According to HSE06, on the structure from r2SCAN+U, of the electrons alone, at long wavelengths, Ti2Fe4O9 (space group No. 9) has a birefringence of 0.214 and a refractive index n of 2.454.

According to r²SCAN, a (104)-oriented surface of Tl4LaBa3 (space group No. 123) has a γ_surf of 0.5 J/m².

At the r2SCAN+rVV10 level, Na2Bi4O7 (space group C2/c) shows a shear modulus of elasticity of 12 GPa and a Young's modulus E of 30 GPa.

At the r2SCAN+rVV10 level, YCsTe4 (space group No. 125) shows a total magnetic moment per atom of 0.0 μ_B/atom.

According to r²SCAN, ScLu3 (space group No. 194) has a total magnetic moment per atom of 0.6 μ_B/atom.

According to Boltzmann equation in PET-MAD, on a structure that the potential relaxed and DFT didn't, MgHfO3 (magnesium hafnate) (space group No. 161) (temperature: 300) has a Tr(κ_L)/3 at room temperature (BTE, ML interatomic potential) of 12.00 W/mK, a largest principal value of the lattice thermal conductivity tensor at room temperature (machine learning interatomic potential, phonon BTE) of 13.74 W/mK, a lattice thermal conductivity along the least conductive direction at room temperature (BTE, machine-learned potential) of 11.14 W/mK, a κ_ph anisotropy ratio (max/min, 300 K, MLFF + BTE) of 1.23, a mean lattice contribution to the thermal conductivity at room temperature with all elements monoisotopic (Boltzmann equation, machine-learnt potential) of 12.10 W/mK and a MLIP-BTE average phonon linewidth normalized by frequency at room temperature of 1.39 %.

At the r²SCAN level, a (100)-oriented surface of MgP4 (magnesium tetraphosphide) (space group No. 14) shows an ionization potential (IP) of 4.2 eV.

At the r2SCAN+rVV10 level, a (001)-oriented surface of monoclinic nitrogen tetroxide (space group No. 14) shows a γ_surf of 0.1 J/m².